Relaxed structures from a DFT study of these cases:
- atomic N on the Al-terminated Al3Ti(110) surface; 1.4 N atoms/nm²
- subsurface interstitial N under the Al-terminated Al3Ti(110) surface; 1.4 N atoms/nm²
- inward diffusion of N at the Al-terminated Al3Ti(110) surface; 1.4 N atoms/nm²
- outward diffusion of N at the Al-terminated Al3Ti(110) surface; 1.4 N atoms/nm²
- the transition state for diffusion of N into the Al-terminated Al3Ti(110) surface; 1.4 N atoms/nm²

They can include metastable forms, forms that only their symmetry keeps from distorting, and reference structures, such as a clean host or a free molecule. Many lattices were held, and may come from another functional. Learned potentials proposed many of the starting structures, and made any amorphous part.

A slab (42 Al, 1 N and 12 Ti atoms), relaxed in rev-vdW-DF2 with the first 18 atoms held:
55
Lattice="9.1961 0 0 -4.0263 7.6053 0 0 0 24.3" pbc="T T F"
Al 4.598 0 5.5
Al 6.992 1.268 5.5
Al 0.191 2.535 5.5
Al 2.585 3.803 5.5
Al 4.979 5.07 5.5
Al -1.823 6.338 5.5
Ti 0 0 6.854
Al 2.394 1.268 6.854
Ti 4.789 2.535 6.854
Al -2.013 3.803 6.854
Ti 0.381 5.07 6.854
Al 2.776 6.338 6.854
Al 4.598 0 8.209
Al 6.992 1.268 8.209
Al 0.191 2.535 8.209
Al 2.585 3.803 8.209
Al 4.979 5.07 8.209
Al -1.823 6.338 8.209
Al 0.004 0 9.566
Al 4.787 2.531 9.566
Ti -2.011 3.8 9.628
Al 0.385 5.064 9.568
Ti 2.777 6.335 9.628
Ti 2.395 1.267 9.651
Al 4.594 0 10.932
Al 6.989 1.266 10.924
Al 0.194 2.531 10.944
Al 2.587 3.797 10.944
Al 4.983 5.072 10.924
Al -1.82 6.341 10.932
Ti 4.797 2.538 12.263
Al -2.007 3.798 12.307
Ti 0.382 5.07 12.277
Al 2.777 6.33 12.307
Ti 5.164 7.601 12.263
Al 2.392 1.273 12.384
Al 6.987 1.276 13.63
Al 0.173 2.533 13.645
Al 2.597 3.816 13.645
Al 4.976 5.08 13.63
Al -1.824 6.321 13.63
Al 0.587 7.597 13.63
Ti -1.998 3.803 15.021
Ti 2.769 6.326 15.021
Al 4.84 2.523 15.116
Al 0.359 5.114 15.135
Al 5.152 7.557 15.116
Ti 2.339 1.373 15.304
Al 6.971 1.199 16.279
Al 5.05 5.049 16.28
Al -1.818 6.316 16.31
Al 0.588 7.591 16.31
Al -0.021 2.64 16.401
Al 2.62 4.038 16.401
N 1.777 2.436 16.764

A slab (42 Al, 1 N and 12 Ti atoms), relaxed in rev-vdW-DF2 with the first 18 atoms held:
55
Lattice="9.1961 0 0 -4.0263 7.6053 0 0 0 24.3" pbc="T T F"
Al 4.598 0 5.5
Al 6.992 1.268 5.5
Al 0.191 2.535 5.5
Al 2.585 3.803 5.5
Al 4.979 5.07 5.5
Al -1.823 6.338 5.5
Ti 0 0 6.854
Al 2.394 1.268 6.854
Ti 4.789 2.535 6.854
Al -2.013 3.803 6.854
Ti 0.381 5.07 6.854
Al 2.776 6.338 6.854
Al 4.598 0 8.209
Al 6.992 1.268 8.209
Al 0.191 2.535 8.209
Al 2.585 3.803 8.209
Al 4.979 5.07 8.209
Al -1.823 6.338 8.209
Ti 2.399 1.268 9.633
Al 4.791 2.535 9.554
Ti -2.012 3.803 9.625
Al 0.379 5.077 9.574
Ti 2.774 6.341 9.633
Al -4.023 7.601 9.572
Al 6.998 1.271 10.928
Al 0.196 2.536 10.929
Al 2.585 3.802 10.929
Al 4.982 5.07 10.93
Al -1.818 6.334 10.942
Al 4.599 0.005 10.957
Ti 4.799 2.547 12.233
Al 2.411 1.245 12.309
Al -2.005 3.808 12.312
Ti 0.386 5.09 12.296
Al 2.787 6.333 12.32
Ti -4.022 7.603 12.283
Al 6.992 1.248 13.62
Al 0.163 2.533 13.623
Al 2.59 3.789 13.631
Al 4.981 5.063 13.634
Al -1.846 6.313 13.656
Al 4.623 0.002 13.775
Ti 2.355 1.265 15.023
Ti 7.178 3.737 15.036
Ti 2.815 6.288 15.031
Al 4.805 2.63 15.093
Al 0.39 4.982 15.124
Al 5.196 7.521 15.23
N 4.126 0.93 15.517
Al 7.02 1.212 16.266
Al 0.171 2.528 16.317
Al 2.525 3.837 16.306
Al 4.958 5.006 16.307
Al -1.798 6.128 16.405
Al 0.753 7.196 16.634

A slab (42 Al, 1 N and 12 Ti atoms), relaxed in rev-vdW-DF2 with the first 18 atoms held:
55
Lattice="9.1961 0 0 -4.0263 7.6053 0 0 0 24.3" pbc="T T F"
Al 4.598 0 5.5
Al 6.992 1.268 5.5
Al 0.191 2.535 5.5
Al 2.585 3.803 5.5
Al 4.979 5.07 5.5
Al -1.823 6.338 5.5
Ti 0 0 6.854
Al 2.394 1.268 6.854
Ti 4.789 2.535 6.854
Al -2.013 3.803 6.854
Ti 0.381 5.07 6.854
Al 2.776 6.338 6.854
Al 4.598 0 8.209
Al 6.992 1.268 8.209
Al 0.191 2.535 8.209
Al 2.585 3.803 8.209
Al 4.979 5.07 8.209
Al -1.823 6.338 8.209
Al 0 0.002 9.561
Ti 2.394 1.262 9.624
Al 4.787 2.537 9.559
Ti -2.01 3.799 9.636
Al 0.383 5.07 9.608
Ti 2.779 6.347 9.61
Al 4.592 0.001 10.928
Al 6.997 1.287 10.926
Al 2.584 3.822 10.911
Al 4.985 5.068 10.919
Al -1.814 6.309 10.945
Al 0.206 2.539 10.954
Al 2.38 1.175 12.286
Ti 4.781 2.545 12.255
Al -1.987 3.81 12.344
Al 2.774 6.427 12.258
Ti 5.157 7.582 12.264
Ti 0.46 5.059 12.465
Al 2.637 3.541 13.521
Al 4.546 0.074 13.634
Al 6.925 1.298 13.636
Al 0.121 2.434 13.649
Al 4.979 5.071 13.596
Al -1.846 6.326 13.686
N 1.693 4.744 14.593
Ti 2.291 1.237 15.026
Ti 2.65 6.368 14.976
Al 9.091 0.022 15.149
Ti 7.078 3.8 15.069
Al 4.709 2.531 15.174
Al 0.082 5.158 15.443
Al 2.455 3.746 16.209
Al 4.476 0.049 16.322
Al 6.871 1.309 16.328
Al 0.068 2.519 16.298
Al 4.828 5.078 16.27
Al -2.023 6.429 16.365

A slab (42 Al, 1 N and 12 Ti atoms), relaxed in rev-vdW-DF2 with the first 18 atoms held:
55
Lattice="9.1961 0 0 -4.0263 7.6053 0 0 0 24.3" pbc="T T F"
Al 4.598 0 5.5
Al 6.992 1.268 5.5
Al 0.191 2.535 5.5
Al 2.585 3.803 5.5
Al 4.979 5.07 5.5
Al -1.823 6.338 5.5
Ti 0 0 6.854
Al 2.394 1.268 6.854
Ti 4.789 2.535 6.854
Al -2.013 3.803 6.854
Ti 0.381 5.07 6.854
Al 2.776 6.338 6.854
Al 4.598 0 8.209
Al 6.992 1.268 8.209
Al 0.191 2.535 8.209
Al 2.585 3.803 8.209
Al 4.979 5.07 8.209
Al -1.823 6.338 8.209
Al 4.846 2.565 9.54
Ti 2.355 1.247 9.612
Al 0.374 5.068 9.553
Al 5.139 7.589 9.569
Ti -2.005 3.807 9.66
Ti 2.77 6.335 9.655
Al 0.2 2.559 10.944
Al -1.797 6.332 10.944
Al 7.046 1.276 10.963
N 3.632 1.925 10.978
Al 2.579 3.889 10.961
Al 5.017 5.109 10.963
Al 0.641 7.551 10.961
Ti 0.059 0.031 12.271
Ti 0.449 5.106 12.279
Al 2.405 1.274 12.399
Ti 4.887 2.587 12.359
Al -1.922 3.85 12.356
Al 2.847 6.375 12.37
Al 4.678 0.019 13.7
Al 7.073 1.292 13.681
Al 0.247 2.573 13.67
Al 2.646 3.859 13.701
Al 5.045 5.122 13.681
Al -1.759 6.363 13.671
Ti 2.471 1.308 15.069
Ti -1.954 3.833 15.072
Ti 2.841 6.372 15.073
Al 0.072 0.038 15.202
Al 0.445 5.104 15.212
Al 4.855 2.57 15.294
Al 4.667 0.026 16.337
Al 7.069 1.293 16.331
Al 0.257 2.57 16.317
Al 2.645 3.845 16.338
Al 5.044 5.118 16.331
Al -1.756 6.372 16.318

A slab (42 Al, 1 N and 12 Ti atoms), relaxed in rev-vdW-DF2 with the first 18 atoms held:
55
Lattice="9.1961 0 0 -4.0263 7.6053 0 0 0 24.3" pbc="T T F"
Al 4.598 0 5.5
Al 6.992 1.268 5.5
Al 0.191 2.535 5.5
Al 2.585 3.803 5.5
Al 4.979 5.07 5.5
Al -1.823 6.338 5.5
Ti 0 0 6.854
Al 2.394 1.268 6.854
Ti 4.789 2.535 6.854
Al -2.013 3.803 6.854
Ti 0.381 5.07 6.854
Al 2.776 6.338 6.854
Al 4.598 0 8.209
Al 6.992 1.268 8.209
Al 0.191 2.535 8.209
Al 2.585 3.803 8.209
Al 4.979 5.07 8.209
Al -1.823 6.338 8.209
Al 0.372 5.087 9.541
Ti 2.401 1.255 9.617
Al 4.816 2.518 9.562
Al 5.169 7.573 9.562
Ti -1.99 3.804 9.655
Ti 2.762 6.319 9.655
Al 4.6 0.035 10.917
Al 6.996 1.274 10.948
Al 0.198 2.479 10.925
Al 2.626 3.765 10.925
Al 4.972 5.071 10.948
Al -1.852 6.355 10.917
Al 2.419 1.221 12.335
Ti 4.808 2.525 12.28
Al 7.145 3.822 12.336
Ti 0.356 5.117 12.254
Al 2.78 6.38 12.335
Ti 5.167 7.583 12.28
N 1.242 3.444 12.374
Al 6.985 1.278 13.635
Al 4.974 5.082 13.635
Al 4.603 0.021 13.686
Al 0.196 2.418 13.708
Al 2.677 3.733 13.708
Al -1.843 6.345 13.686
Ti -2.005 3.785 15.045
Ti 2.784 6.321 15.045
Ti 2.411 1.234 15.093
Al 4.811 2.495 15.222
Al 0.367 5.096 15.229
Al 5.19 7.563 15.222
Al 7.021 1.245 16.287
Al 0.213 2.539 16.322
Al 2.568 3.786 16.323
Al 4.98 5.033 16.287
Al -1.819 6.311 16.334
Al 0.591 7.587 16.334

A slab (42 Al, 1 N and 12 Ti atoms), relaxed in rev-vdW-DF2 with the first 18 atoms held:
55
Lattice="9.1961 0 0 -4.0263 7.6053 0 0 0 24.3" pbc="T T F"
Al 4.598 0 5.5
Al 6.992 1.268 5.5
Al 0.191 2.535 5.5
Al 2.585 3.803 5.5
Al 4.979 5.07 5.5
Al -1.823 6.338 5.5
Ti 0 0 6.854
Al 2.394 1.268 6.854
Ti 4.789 2.535 6.854
Al -2.013 3.803 6.854
Ti 0.381 5.07 6.854
Al 2.776 6.338 6.854
Al 4.598 0 8.209
Al 6.992 1.268 8.209
Al 0.191 2.535 8.209
Al 2.585 3.803 8.209
Al 4.979 5.07 8.209
Al -1.823 6.338 8.209
Ti 2.394 1.267 9.623
Al 4.789 2.535 9.563
Ti -2.013 3.803 9.632
Al 0.384 5.071 9.569
Ti 2.777 6.338 9.641
Al 5.169 7.604 9.57
Al 6.992 1.263 10.936
Al 0.19 2.537 10.932
Al 2.582 3.807 10.94
Al 4.975 5.072 10.936
Al -1.821 6.335 10.932
Al 0.574 7.601 10.94
Ti 4.777 2.528 12.248
Ti 0 0 12.279
Al 2.388 1.263 12.295
Al -2.013 3.801 12.313
Ti 0.386 5.072 12.285
Al 2.776 6.337 12.346
Al 6.995 1.26 13.642
Al 0.181 2.541 13.636
Al 2.565 3.822 13.642
Al 4.975 5.075 13.642
Al -1.823 6.325 13.636
Al 0.576 7.577 13.642
Ti 2.38 1.259 15.033
Al 4.928 2.608 14.992
Ti -1.968 3.826 15.03
Ti 2.771 6.334 15.111
Al 0.389 5.073 15.209
Al 5.144 7.591 15.203
Al 7.023 1.279 16.3
N 3.693 1.955 16.285
Al 0.166 2.581 16.292
Al 5.006 5.088 16.301
Al -1.797 6.29 16.292
Al 4.519 0.157 16.44
Al 2.67 3.649 16.439

A slab (42 Al, 1 N and 12 Ti atoms), relaxed in rev-vdW-DF2 with the first 18 atoms held:
55
Lattice="9.1961 0 0 -4.0263 7.6053 0 0 0 24.3" pbc="T T F"
Al 4.598 0 5.5
Al 6.992 1.268 5.5
Al 0.191 2.535 5.5
Al 2.585 3.803 5.5
Al 4.979 5.07 5.5
Al -1.823 6.338 5.5
Ti 0 0 6.854
Al 2.394 1.268 6.854
Ti 4.789 2.535 6.854
Al -2.013 3.803 6.854
Ti 0.381 5.07 6.854
Al 2.776 6.338 6.854
Al 4.598 0 8.209
Al 6.992 1.268 8.209
Al 0.191 2.535 8.209
Al 2.585 3.803 8.209
Al 4.979 5.07 8.209
Al -1.823 6.338 8.209
Al 0.003 0.002 9.539
Ti 2.389 1.264 9.645
Al 4.786 2.533 9.571
Ti -2.014 3.803 9.627
Al 0.384 5.072 9.576
Ti 2.783 6.342 9.633
Al 4.613 0 10.936
Al 6.994 1.272 10.932
Al 0.182 2.552 10.923
Al 2.594 3.814 10.936
Al 4.984 5.069 10.932
Al -1.814 6.322 10.924
Ti 9.195 0.001 12.256
Al 2.463 1.3 12.301
Ti 4.81 2.547 12.283
Al -2.007 3.803 12.305
Ti 0.384 5.071 12.301
Al 2.77 6.336 12.334
Al 6.99 1.292 13.637
Al 5 5.057 13.637
Al 4.646 0.012 13.659
N 1.195 0.641 13.686
Al 0.195 2.612 13.682
Al 2.623 3.838 13.659
Al -1.754 6.294 13.682
Ti -1.945 3.839 15.032
Ti 2.451 1.299 15.125
Ti 2.84 6.372 15.062
Al 4.859 2.573 15.166
Al 0.451 5.107 15.222
Al 0.066 0.034 15.333
Al 4.687 0.009 16.31
Al 7.065 1.316 16.303
Al 2.642 3.872 16.31
Al 5.06 5.103 16.304
Al 0.237 2.602 16.365
Al -1.741 6.339 16.363

A slab (42 Al, 1 N and 12 Ti atoms), relaxed in rev-vdW-DF2 with the first 18 atoms held:
55
Lattice="9.1961 0 0 -4.0263 7.6053 0 0 0 24.3" pbc="T T F"
Al 4.598 0 5.5
Al 6.992 1.268 5.5
Al 0.191 2.535 5.5
Al 2.585 3.803 5.5
Al 4.979 5.07 5.5
Al -1.823 6.338 5.5
Ti 0 0 6.854
Al 2.394 1.268 6.854
Ti 4.789 2.535 6.854
Al -2.013 3.803 6.854
Ti 0.381 5.07 6.854
Al 2.776 6.338 6.854
Al 4.598 0 8.209
Al 6.992 1.268 8.209
Al 0.191 2.535 8.209
Al 2.585 3.803 8.209
Al 4.979 5.07 8.209
Al -1.823 6.338 8.209
Al -0.001 0.001 9.613
Ti 2.403 1.264 9.608
Al 4.791 2.533 9.559
Ti 7.177 3.806 9.623
Al 0.382 5.067 9.558
Ti 2.772 6.341 9.637
Al 0.206 2.524 10.91
Al 2.587 3.809 10.917
Al 4.959 5.092 10.946
Al -1.826 6.331 10.927
Al 0.593 7.596 10.926
Al 7.005 1.276 10.957
Al 2.475 1.21 12.25
Ti 4.762 2.537 12.259
Al 7.095 3.839 12.284
Ti 0.384 5.056 12.254
Al 2.795 6.357 12.349
Ti 0.038 0.082 12.496
Al 0.004 2.733 13.522
Al 2.579 3.795 13.593
Al -1.793 6.246 13.631
Al 0.553 7.53 13.638
Al 6.862 1.265 13.654
Al 4.949 5.056 13.687
N 0.434 1.228 14.545
Ti 2.32 1.133 14.962
Ti 7.088 3.733 15.022
Al 4.729 2.432 15.133
Ti 2.699 6.244 15.074
Al 0.324 4.999 15.181
Al 5.045 7.32 15.501
Al 0.052 2.436 16.194
Al 6.884 1.176 16.303
Al 2.489 3.648 16.261
Al -1.869 6.206 16.317
Al 0.516 7.481 16.328
Al 4.92 4.842 16.36

A slab (42 Al, 1 N and 12 Ti atoms), relaxed in rev-vdW-DF2 with the first 18 atoms held:
55
Lattice="9.1961 0 0 -4.0263 7.6053 0 0 0 24.3" pbc="T T F"
Al 4.598 0 5.5
Al 6.992 1.268 5.5
Al 0.191 2.535 5.5
Al 2.585 3.803 5.5
Al 4.979 5.07 5.5
Al -1.823 6.338 5.5
Ti 0 0 6.854
Al 2.394 1.268 6.854
Ti 4.789 2.535 6.854
Al -2.013 3.803 6.854
Ti 0.381 5.07 6.854
Al 2.776 6.338 6.854
Al 4.598 0 8.209
Al 6.992 1.268 8.209
Al 0.191 2.535 8.209
Al 2.585 3.803 8.209
Al 4.979 5.07 8.209
Al -1.823 6.338 8.209
Al 4.843 2.48 9.518
Al 0.284 5.113 9.548
Al 0.02 0.003 9.576
Ti 2.775 6.333 9.621
Ti 7.139 3.787 9.65
Ti 2.417 1.316 9.771
Al 2.377 3.987 10.788
Al 6.995 1.202 10.932
Al 4.975 5.074 10.917
Al 0.591 7.536 10.946
Al 0.098 2.52 10.959
Al -1.848 6.305 10.971
N 2.953 2.628 11.893
Ti 4.805 2.445 12.252
Ti 0.316 5.022 12.297
Al 2.734 6.278 12.322
Ti 5.12 7.527 12.286
Al 7.159 3.75 12.35
Al 2.354 0.965 12.503
Al 2.477 3.651 13.579
Al 6.977 1.145 13.673
Al 0.127 2.422 13.67
Al 4.925 4.958 13.663
Al -1.887 6.178 13.727
Al 0.528 7.482 13.703
Ti 2.699 6.184 15.004
Ti 7.105 3.658 15.071
Ti 2.307 1.094 15.189
Al 4.707 2.387 15.243
Al 0.299 4.936 15.21
Al 5.091 7.452 15.221
Al 6.908 1.109 16.322
Al 0.09 2.395 16.329
Al 2.509 3.651 16.256
Al 4.9 4.929 16.308
Al -1.894 6.166 16.373
Al 0.513 7.447 16.361
